rev-vdW-DF2 run on bare (0001) surface of θ-TaN ending in an Ta layer, ordered monolayer of the phosphonic acid C8H19O3P (R-PO(OH)2 → RPO3H* + ½ H2, R = octyl), Γ = 3.84 molecules nm⁻², 2/cell (remark: not checked against measurements) finished: work function of the uncoated surface = 5.29 eV
r2SCAN+rVV10 run on α-cristobalite SiO2(101) with 2.4 OSiMe3 and 2.4 OH per nm², surface C atom (bonded to 3 H, and to C of the adsorbate; 0.1 Å below the adsorbate-free surface's top heavy atom) beside reacted COS (turned into C2H3OS (with CH3 from the slab, on Si)), coverage 0.61 per nm² (remark: one of several forms of this termination; other products may be lower) finished: bond length C-H = 1.09 Å, bond length C-C (to the adsorbate) = 1.49 Å
HSE06 hybrid DFT run on MgZn3Se4 (P-43m, No. 215), B_i, ordered phase of the alloy finished: distance from the B atom to its nearest neighbour, Se (charge +3) = 1.97 Å, distance from the B atom to its nearest neighbour, Zn (charge +1) = 1.97 Å, distance from the B atom to its nearest neighbour, Se (charge 0) = 1.87 Å, distance from the B atom to its nearest neighbour, Se (charge -1) = 1.94 Å
HISS run on a Ga vacancy near the interface of SiO2 on the polar faces of GaN, 6.0 Å into the GaN from interface 1, the Ga face, (0001), of GaN against SiO2, at a site bonded to 4 N, Fermi level at the VBM of GaN, against α-Ga (remark: one site in one model; not converged with the cell's size; an unsure charge correction; a hybrid's energy for a metal is a doubtful reference; not checked against measurements) finished: formation energy (charge -2) = 11.94 eV, formation energy (charge -3) = 14.56 eV
DFT (PBEsol) run on Ir₁ on 3% biaxially strained (tensile) graphene (remark: the same calculation in r2SCAN+rVV10 missed its lab check on metal adatoms) finished: adsorption energy from the free atom (negative if bound) = -2.281 eV
harmonic transition-state theory on RPBE//rev-vdW-DF2 run on the reaction HCOOH* → HCO* + OH* on Ru(0001) precovered with 5.9 Cl per nm², 1.02 nm² cell (remark: the barrier may be too high, as the path starts above the reactants' lowest state; any barrier to entering the layer is left out) finished: log10 of the reaction probability per collision from the gas (300 °C, if the layer doesn't block it) = -15.1
HSE06 hybrid DFT run on B1 MgO, V_O–N_O, charge 0, spin 1/2, about C2v symmetry, nucleus: O with 6 Mg at 2.06 to 2.14 Å, 3.68 Å from the atom with the most spin, mean of 4 alike finished: net p spin on the atom (in its PAW sphere) = 0.009 electrons
r2SCAN+rVV10 on r2SCAN geometries run on interstitial metal atom, Bi, in a-SiN:H with hydrogen concentration of 20 at.%, charge -1, Fermi level at the gap centre, ⟨lowest-energy site⟩ averaged over the simulation cells (remark: not checked against measurements; the glass is a bond-switching model; the guest binds to a flaw of the glass in some cells) finished: solution energy (against bulk Bi) = 1.88 eV, solution energy (against a free Bi atom) = -0.67 eV
HSE06 on r2SCAN geometries run on InP (F-43m, No. 216), In vacancy sitting at the P core of a Lomer edge dislocation, Burgers vector 1/2⟨110⟩, line along ⟨110⟩, glide plane (001), core structure: 5/7 ring, one defect per 16.7 Å of line (remark: not checked against measurements; the crystal between the cell's cores is strongly sheared; a neighbour fills the vacancy at the core or in the bulk) finished: most stable charge state (at the core, Fermi level at mid-gap) = 1 e, most stable charge state (in the bulk, Fermi level at mid-gap) = 1 e, transition level above the bulk valence band (+3/+1, in the bulk) = 0.39 eV, transition level above the bulk valence band (+1/-3, in the bulk) = 1.08 eV
RPBE run on Mg at the Σ3 symmetric tilt boundary with (111) boundary plane and [1-10] tilt axis in fcc Ir, 1 solute atom per 0.77 nm² (remark: the same calculation in r2SCAN missed its lab check) finished: segregation energy from a substitutional site in bulk Ir (negative if bound) (most stable site) = -0.18 eV
r2SCAN meta-GGA run on a-InGaO (In:Ga = 1:1), Ga atom (bonded to 6 O; to 5 O without the defect; 2.32 Å from the defect) at interstitial H (charge -1; as a hydroxyl; nearest metals Ga at 2.3 Å, In at 2.6 Å, In at 2.7 Å, Ga at 2.7 Å and Ga at 2.7 Å) (remark: such values missed their lab check; a learned potential made the glass; metals trap two of the electrons, and in HSE06 such forms are almost never as stable as charge +1; includes a lasting rearrangement of the glass; the sign means little, as η is near 1) finished: quadrupole coupling C_Q of ⁷¹Ga = 12.4 MHz, field-gradient asymmetry η = 0.94
HSE06 ΔSCF on r2SCAN+rVV10 geometries run on bare monoclinic-phase ZrO2 (-111) substrate, C atom (bonded to 3 H and C; 2.1 Å above the adsorbate-free surface's top heavy atom; one of 2 alike) of intact adsorbed GaEt3, coverage 0.75 × 10¹⁴ cm⁻² (remark: its lab check passed, but had no case like this) finished: core-level C 1s binding energy (from the vacuum level of the adsorbate-free surface, calibrated to one measured line) = 289.18 eV
HSE06 hybrid DFT run on rutile SnO2 (P42/mnm, No. 136), Cd_Sn, total magnetization (μB): 2 for q = 0, 1 for q = -1 (remark: such energies were too low in their lab check) finished: vertical emission energy if radiative (electron capture at charge 0) = 1.34 eV, vertical photoionization energy (electron release from charge -1) = 2.52 eV, vertical emission energy if radiative (hole capture at charge -1) = 0.34 eV, vertical photoionization energy (hole release from charge 0) = 1.52 eV
r2SCAN+rVV10 run on polar tetragonal (P4mm) PbTiO3(001) slab between the (001) faces of two short-circuited silver electrodes, N = 16 cation planes, terminations TiO2 (bottom) and PbO (top), Ag electrodes, fcc, in-plane lattice set by the film, sharp interfaces, single domain, P toward the top interface (remark: not checked against measurements; the electrode is strained by up to 5.0%) finished: out-of-plane strain in the film's middle (relative to the bulk at the same in-plane lattice) = -1.8 %
DD-PBE0 on HSE06 geometries run on zinc blende SiGe, Cd_Si, an ordered alloy, charge 0, spin 1, about C3v symmetry, nucleus: Si with 4 Ge at 2.36 to 2.41 Å, 2.36 Å from the atom with the most spin, mean of 3 alike (remark: the ground state is unsure; probably depends on the cell's size) finished: net spin on the atom (in its Voronoi cell) = 0.013 electrons
RPBE//r2SCAN+rVV10 run on pristine rutile GeO2(110), reaction Ge* + 2 AlCl3(g) → [2 Al in Ge's place, with 2 Cl adsorbed]* + GeCl4(g) at a top Ge atom (originally bonded to 5 O), 1.43 nm² supercell (remark: not checked against measurements; sensitive to the slab's thickness; the new atom lies far from the old one's site) finished: reaction energy of the conversion = -3.89 eV
DFT (PBEsol) run on isolated Mn adatom at the B-type step (triangular microfacet) on Au(111) (remark: the adatom is metastable, as it's lower once it enters or rearranges the surface) finished: energy at the step's foot relative to the terrace = -0.765 eV
r2SCAN meta-GGA run on bixbyite In2O3, Si_In–Ga_In, charge +1, C1 symmetry, local vibrational mode: the 4th highest of 4 found about its light atoms (remark: its lab check passed, but had no case like this) finished: isotope shift of the harmonic wavenumber (³⁰Si in place of ²⁸Si at the defect's Si) = -4.3 cm-1
PBE0-D3(BJ)/SMD//B3LYP-D4 run on aqueous cleavage of the Si-O bond of Si(OSiH3)3-OH (a cluster model of SiO2) by OH⁻ with N(CH3)4⁺, explicit solvation by 3 extra waters, 1 molar etchant in preassociated form, associative channel (remark: this method missed its lab check) finished: Gibbs energy of the reactant complex relative to the separated reactants (25 °C) = -26.3 kJ/mol, Gibbs energy of the first transition state relative to the separated reactants (Si-O forms and H transfer, 25 °C) = 44.6 kJ/mol, Gibbs energy of the intermediate relative to the separated reactants (adduct, 25 °C) = -3.4 kJ/mol, Gibbs energy of the second transition state relative to the separated reactants (Si-O breaks and H transfer, 25 °C) = 42.8 kJ/mol, Gibbs energy of the product complex relative to the separated reactants (25 °C) = -26.0 kJ/mol
ωB97M-V/SMD//B3LYP-D4 run on aqueous cleavage of the Si-Si bond of SiH2-SiH2 in the ring SiH2(SiH2)4 (a cluster model of amorphous silicon) by HF, with 3 extra water molecules treated explicitly, 1 mol L⁻¹ etchant, direct pathway involving no adduct (remark: this method missed its lab check) finished: gas-phase electronic part of the Gibbs energy barrier at 25 °C = 90.9 kJ/mol, continuum solvation part of the Gibbs energy barrier at 25 °C = -37.0 kJ/mol, zero-point part of the Gibbs energy barrier at 25 °C = 0.0 kJ/mol, thermal enthalpy part of the Gibbs energy barrier at 25 °C = 1.2 kJ/mol, entropic (-TΔS) part of the Gibbs energy barrier at 25 °C = 48.4 kJ/mol
r2SCAN meta-GGA run on NbB2 (P6/mmm, No. 191), Zr diffusion by exchange with a vacancy, substitutional on the Nb site, paired with V_Nb finished: Bader charge of Zr (in the lowest state) = 1.67 e, magnetic moment of Zr (in the lowest state) = 0 μB, relaxation volume (in the lowest state) = -1.8 Å³, shortest Zr-B distance (in the lowest state) = 2.46 Å, shortest Zr-Nb distance (in the lowest state) = 3.11 Å
r2SCAN-D4//ωB97X-D3(BJ) run on gaseous CoCp(CO)(NCMe), name: (acetonitrile)(carbonyl)(cyclopentadienyl)cobalt (remark: not checked against measurements; the double hybrid and the other functionals disagree; a ground state's spin is unsure; the ion may have a lower form; another form is lower in this method) finished: adiabatic electron affinity (the anion is in loosely held pieces) = 0.68 eV
LAK with a full core hole on r2SCAN geometries run on amorphous In-Zn oxide (In:Zn = 1:2), O atom (neighbours Zn at 1.95 Å (which has 4 O), Zn at 1.96 Å (4 O), In at 2.09 Å (5 O), Zn at 2.14 Å (4 O)), defect-free, quenched sample 7, 1 eV broadening, energy scale calibrated to ZnO's measured peak (remark: not checked against measurements; a learned potential made the glass) finished: peak cross-section of the O K-edge absorption (1st of 3 peaks) = 0.90 Mb, peak cross-section of the O K-edge absorption (2nd of 3 peaks) = 0.86 Mb, peak cross-section of the O K-edge absorption (3rd of 3 peaks) = 0.86 Mb
r2SCAN+rVV10 run on substrate-free Hf0.5Zr0.5O2 film with a thickness of 8 cation layers, cut parallel to the (011) plane of the polar Pca21 crystal, polarization along c, alternating Hf and Zr planes, biaxially strained by -3%, passivated with 1 OH⁻ (positive face) and 1 H⁺ (negative face) per 35 Å² cell (remark: not checked against measurements; the bare film is only metastable; it may have no barrier to the lower form; sensitive to the arrangement of H; only metastable) finished: change in ionisation energy from the bare film (from the bulk band edge, mean of both faces) = -0.45 eV